Computed values

Si(110):H, one H on each top Si atom, after substituting F for 7.2 H per nm², reaction H(surface) + HF(g) → F(surface) + H2(g), 1.25 nm² cell
functional: rev-vdW-DF2//r2SCAN+rVV10
remark: r2SCAN+rVV10 missed its lab check on metals
mean energy change of the reaction on going from zero to this coverage: -0.94 eV
mean differential reaction energy over the coverage step from 4.8 per nm² to this coverage: -0.87 eV

clean Cu(100) surface after uptake of 11.8 Cl atoms/nm², reaction Cl(g) → Cl(surface), 1.01 nm² cell
functional: r2SCAN+rVV10
remark: this method missed its lab check; a rebuilt layer, which a real surface needn't reach
mean energy change of the reaction on going from zero to this coverage: -3.17 eV

rearranged form of bare monoclinic HfO2(001), after replacing 8.5 O per nm² by S, reaction O(surface) + 1/2 S2(g) → S(surface) + 1/2 O2(g), 1.05 nm² cell
functional: rev-vdW-DF2//r2SCAN+rVV10
remark: not checked against measurements; a rebuilt layer, which a real surface needn't reach
mean energy change of the reaction on going from zero to this coverage: 1.90 eV